r²SCAN predicts that the (10-10) surface of Pd3Au3Ga2 [P-62m] (18.3 Å film) has an E_vac − EF of 4.8 eV.
HISS predicts that a MoO₆Ra₂Y(110) slab [Fm3̄m] (8.9 Å film) has an E_vac − EF of 2.8 eV.
BEEF-vdW gives a B1 scandium monoselenide(110) slab (21.0 Å film) an E_vac − EF of 3.4 eV.
r2SCAN+rVV10 gives the (010) surface of Sc2TiRu3Si3 [Amm2] (5.8 Å film) an E_vac − EF of 3.9 eV.
PBEsol predicts that a (110)-oriented slab of Ag₅Mg₄Zn (about 9 Å thick, with In for the outermost Mg) has an E_vac − EF of 4.5 eV.
r2SCAN+D3(BJ)-ATM+SOC gives a Hf₄N₄Sc(001) slab [I4/m] (4.5 Å film) an E_vac − EF of 2.5 eV.
MVS predicts that a cubic zirconium(III) nitride(001) slab (9.1 Å film) has an E_vac − EF of 1.9 eV. In the lab, ZrN (Fm-3m) shows a work function of 3.9 eV.
HSE06 predicts that a (11-20) film of PtPdNi2 (about 8 Å thick, with Fe for the outermost Pd) has an E_vac − EF of 4.3 eV.
optB88-vdW gives the (110) surface of ScHfIr2 [P4/mmm] (11.0 Å film) an E_vac − EF of 4.4 eV.
r²SCAN predicts that a (101̄0)-oriented slab of AlGdPd (about 12 Å thick, with Y for the outermost Gd) has an E_vac − EF of 3.0 eV.
r2SCAN+rVV10 gives a HfNbSn(001) slab [I4/mmm] (15.2 Å film) an E_vac − EF of 3.8 eV.
r²SCAN predicts that a (010)-oriented slab of Ga₃PtRu₂ (about 13 Å thick ({110} on the underlying cubic axes)) has an E_vac − EF of 4.7 eV.
r2SCAN+SOC predicts that a Sn₄Sr(110) slab [Cmcm] (9.1 Å film) has an E_vac − EF of 3.3 eV.
LDA predicts that a (001)-oriented slab of BaIn₂Rh (about 8 Å thick, with Mg for the outermost In) has an E_vac − EF of 3.4 eV.
LDA predicts that a GaMgPd(100) slab [Pnma] (5.8 Å film) has an E_vac − EF of 3.6 eV.
r²SCAN predicts that an Ag₂CSc₂(112̄0) slab [R3̄m] (9.7 Å film) has an E_vac − EF of 3.0 eV.
LDA gives an Al₃Ga₈(100) slab [C2/m] (8.5 Å film) (remark: doubtful: the cells may differ in a second way, such as a distortion that only some of them made, so their differences needn't come from the stated change) an E_vac − EF of 4.5 eV.
HSE06 predicts that a CoPdSb₂(101̄0) slab [P3̄m1] (13.7 Å film) has an E_vac − EF of 4.7 eV.
r2SCAN+SOC gives the (10-10) surface of MgLaAu4Zn2 [R-3m] (5.1 Å film) an E_vac − EF of 3.8 eV.
r²SCAN gives a Cu₃Sr(112̄0) slab [R3̄m] (4.2 Å film) an E_vac − EF of 3.6 eV.
LDA gives a TiZn₆(0001) slab [R3̄m] (20.7 Å film) an E_vac − EF of 3.0 eV.
HSE06 gives a CoGeZr₂(001) slab [P2₁/m] (13.7 Å film) an E_vac − EF of 2.9 eV.
HSE06 gives an In₂Ir(110) slab [Fm3̄m] (11.2 Å film) an E_vac − EF of 4.3 eV.
MS1 predicts that an Al₅Co₄Nb(110) slab [P4/mmm] (6.0 Å film) has an E_vac − EF of 4.6 eV.
HSE06 predicts that a Ca₂MgPd₂(010) slab [Immm] (11.7 Å film) has an E_vac − EF of 3.1 eV.
r²SCAN predicts that a HfSb₂ScTi₂(100) slab [I4mm] (5.9 Å film) has an E_vac − EF of 3.8 eV.
LDA predicts that a GeNbNi(100) slab [Pnma] (12.5 Å film) has an E_vac − EF of 4.8 eV.
HSE06 gives the (10-10) surface of Sc3Rh2PdGa3 [P-62m] (12.4 Å film) an E_vac − EF of 3.8 eV.
HSE12s predicts that the (100) surface of FeRhNi2 [I4/mmm] (7.1 Å film) (remark: doubtful) has an E_vac − EF of 4.0 eV.
optB88-vdW gives an AlLa₃Zn₂(110) slab [P4/mmm] (10.4 Å film) an E_vac − EF of 3.1 eV.
r²SCAN predicts that a NiRh₄Zn(010) slab [C2/m] (7.9 Å film) has an E_vac − EF of 4.2 eV.
PBEsol predicts that an Al₄Co₅Ga(101) slab [P4/mmm] (11.1 Å film) has an E_vac − EF of 4.1 eV.